Formula & Symmetry & System & Functional & Remark & Result \\
\hline
m-ZrO2 & - & Sr at the Zr position paired with La at the Zr position & r2SCAN meta-GGA & the host may rearrange around La_Zr–Sr_Zr(-1) & transition level above valence band (-1/-3) 0.99 eV \\
Sr5CaAl2O8F2 & Fmm2, orthorhombic & Li at the Ca position, growth conditions giving the lowest defect formation energy & r2SCAN with HSE06 band edges & further charges may be stable & formation energy with Fermi level at valence band top (charge +1) 1.31 eV; formation energy with Fermi level at valence band top (charge 0) 1.28 eV; formation energy with Fermi level at valence band top (charge -1) 2.41 eV \\
α-SnSe & - & F at the Se position, growth conditions giving the lowest defect formation energy & r2SCAN+rVV10 with HSE06 band edges & further charges may be stable & formation energy with Fermi level in mid gap 0.82 eV \\
YIr4B4 & P42/n, tetragonal & neutral Ir vacancy, Ir-rich regime & r2SCAN meta-GGA & - & unrelaxed formation energy 3.03 eV; change of net moment 0.0 μB \\
2H-MoS2 & P63/mmc, hexagonal & Ta at the Mo position paired with N at the S position & r2SCAN meta-GGA & - & binding energy (positive if they attract) (N_S(0) + Ta_Mo(-1) → N_S–Ta_Mo(-1)) 0.04 eV; binding energy (positive if they attract) (N_S(-1) + Ta_Mo(-1) → N_S–Ta_Mo(-2)) -0.43 eV \\
TiVInC(0001) slab & P-3m1, trigonal & Ti-terminated, with C beneath & r2SCAN meta-GGA & - & work function 3.92 eV \\
beta-Si3N4 & - & H interstitial paired with C at the N position & PBE0 & - & binding energy (positive if they attract) (C_N(+1) + H_i(+1) → C_N–H_i(+2)) -0.84 eV; binding energy (positive if they attract) (C_N(-1) + H_i(+1) → C_N–H_i(0)) 2.20 eV; binding energy (positive if they attract) (C_N(-1) + H_i(-1) → C_N–H_i(-2)) -0.35 eV \\
C13H14Cl2N2Pb(001) slab & P21/m, monoclinic & Cl-terminated, with 2 H beneath & r2SCAN+rVV10 & - & cleavage energy 17.3 meV/Å²; filled surface states above valence top 0.23 eV; tensile surface stress averaged over directions 0.0 N/m \\